DFT results

## CoNi₅Al₂ [I4/mmm, tetragonal], at the lattice parameters of Ni₅PtAl₂
HSE06 results
density of states within about 0.2 eV of the Fermi level: 0.341 states/eV per atom
spin polarisation near the Fermi level: -16.67 %
largest spin moment on one atom: 2.024 μB

## TaSe2 [R-3m]
LDA results
density of states within about 0.2 eV of the Fermi level: 0.575 states/eV per atom

## RhLi₇ [Fm3̄m, cubic]
r2SCAN results
density of states within about 0.2 eV of the Fermi level: 0.366 states/eV per atom

## La₂Ir₃CuTl₄ [P4̄m2, tetragonal]
r2SCAN+D3(BJ)+SOC results
density of states within about 0.2 eV of the Fermi level: 0.446 states/eV per atom

## TiRuRhTl [F4̄3m, cubic], at the lattice parameters of TiRuRhAl
HSE06 results
density of states within about 0.2 eV of the Fermi level: 0.081 states/eV per atom

## Hf₂IrSi₂ [P4/mbm, tetragonal]
HSE06 results
density of states within about 0.2 eV of the Fermi level: 0.267 states/eV per atom

## Rh₇Zn [Fm3̄m, cubic]
MS-PBEl results
density of states within about 0.2 eV of the Fermi level: 0.920 states/eV per atom

## Nb3MoSi2 [Fmm2]
r2SCAN results
density of states within about 0.2 eV of the Fermi level: 0.807 states/eV per atom